Calculated properties

When indium copper aluminum germanide (In3CuAl3Ge2) in P-62m, #189 is calculated with r2SCAN+SOC, the mean density of states in a window of roughly ±0.4 eV centred on EF is 0.366 states/eV per atom.

When a molybdenum-on-niobium substitution (Mo(Nb)) (site 3 of 3) in HfNb3CN2 in C2, #5 (1 in 15) is calculated with optB88-vdW, the mean density of states in a window of roughly ±0.4 eV centred on EF is 0.416 states/eV per atom.

When a gallium-on-germanium substitution (Ga(Ge)) in magnesium germanide (Mg3Ge2) in P4_32_12, #96 (1 in 16) is calculated with HSE06 hybrid DFT, the mean density of states in a window of roughly ±0.4 eV centred on EF is 0.222 states/eV per atom.

We ran r2SCAN meta-GGA on a cadmium-on-magnesium substitution (Cd(Mg)) (8-fold site) in Mg5Au3 intermetallic in P6_3/mcm, #193 (1 in 20) (remark: doubtful) and found that its mean density of states in a window of roughly ±0.4 eV centred on EF is 0.314 states/eV per atom.

We ran DFT-LDA on NbSnTe2SSe in Pm, #6 and found that its mean density of states in a window of roughly ±0.4 eV centred on EF is 0.374 states/eV per atom.

We ran HSEsol on platinum silicide (Pt2Si3) in P6_3/mmc, #194 and found that its mean density of states in a window of roughly ±0.4 eV centred on EF is 0.230 states/eV per atom.

When PtNiAl3 intermetallic in P3m1, #156 is calculated with GGA-PBEsol, the mean density of states in a window of roughly ±0.4 eV centred on EF is 0.239 states/eV per atom.

When neutral interstitial lithium (Li(i)) in lithium vanadium oxide (LiVO2) in I4_1/amd, #141 (32-atom cell) is calculated with GGA-PBEsol, the mean density of states in a window of roughly ±0.4 eV centred on EF is 0.462 states/eV per atom, the total spin moment per cell is 0.000 μB and the largest single-site spin moment (m_max) is 1.324 μB.

We ran GGA-PBEsol on a rhodium-on-cobalt substitution (Rh(Co)) in cobalt copper fluoride (CoCuF6) in R-3, #148 (1 in 4) (remark: doubtful) and found that its mean density of states in a window of roughly ±0.4 eV centred on EF is 0.646 states/eV per atom, its spin polarization P close to the Fermi level is -24.73 %, its total spin moment per cell is 4.623 μB and its largest single-site spin moment (m_max) is 2.598 μB.

When zirconium nitride (Zr3N2) in Immm, #71 is calculated with DFT-LDA, the mean density of states in a window of roughly ±0.4 eV centred on EF is 0.444 states/eV per atom.

When a bismuth-on-indium substitution (Bi(In)) (site 3 of 3) in Pt3In2 intermetallic in P6_3/mmc, #194 (1 in 16) is calculated with r2SCAN meta-GGA, the mean density of states in a window of roughly ±0.4 eV centred on EF is 0.237 states/eV per atom.

When a neutral missing silicon atom (v(Si)) (site 3 of 3) in titanium ruthenium silicide (TiRu6Si5) in C2/m, #12 (36-atom cell) is calculated with HSE06 hybrid DFT, the mean density of states in a window of roughly ±0.4 eV centred on EF is 0.152 states/eV per atom.

We ran r2SCAN+SOC on Si4CGe3 in P-4m2, #115 and found that its mean density of states in a window of roughly ±0.4 eV centred on EF is 0.060 states/eV per atom.

We ran HSE06+D3(BJ) on a neutral Sn-on-Hf antisite (site 2 of 2) in Hf2ZrSnSe8 in P2/m (24-atom cell) and found that its mean density of states in a window of roughly ±0.4 eV centred on EF is 0.143 states/eV per atom.

We ran rMS-RPBEl on a cerium-on-barium substitution (Ce(Ba)) in cubic BaMoO3 (12.5% Ce) and found that its mean density of states in a window of roughly ±0.4 eV centred on EF is 0.624 states/eV per atom.

We ran BEEF-vdW on Sc2GeTe in P6_3/mmc, #194 and found that its mean density of states in a window of roughly ±0.4 eV centred on EF is 0.265 states/eV per atom.

When Cu2SiTe4 in P-42m is calculated with r2SCAN meta-GGA, the mean density of states in a window of roughly ±0.4 eV centred on EF is 0.652 states/eV per atom.

We ran AM05 on zinc tin bismuth antimonide (ZnSnBiSb) in Cc, #9 and found that its mean density of states in a window of roughly ±0.4 eV centred on EF is 0.090 states/eV per atom.

We ran HISS on a neutral In vacancy (4-fold site) in In2CuAu3Sn3 in P3m1 (36-atom cell) and found that its mean density of states in a window of roughly ±0.4 eV centred on EF is 0.315 states/eV per atom.

We ran HLE17 on a bismuth-on-rhenium substitution (Bi(Re)) in a sheet of zirconium rhenium sulfide (ZrReS4) (1 in 6) and found that its mean density of states in a window of roughly ±0.4 eV centred on EF is 0.403 states/eV per atom.

When an yttrium-on-strontium substitution (Y(Sr)) in strontium platinum arsenide (SrPtAs) in I4_1md, #109 (1 in 10) is calculated with GGA-PBEsol, the mean density of states in a window of roughly ±0.4 eV centred on EF is 0.386 states/eV per atom.

We ran r2SCAN meta-GGA on Sn3Si11C2 in P3m1, #156 and found that its mean density of states in a window of roughly ±0.4 eV centred on EF is 0.104 states/eV per atom.

We ran r2SCAN+D3(BJ) on yttrium scandium gallium carbide (YSc2GaC) in P4/mmm, #123 and found that its mean density of states in a window of roughly ±0.4 eV centred on EF is 0.263 states/eV per atom.

When a neutral Ge vacancy in Cu7Ge in Fm-3m (32-atom cell) is calculated with HSE06 hybrid DFT, the mean density of states in a window of roughly ±0.4 eV centred on EF is 0.231 states/eV per atom.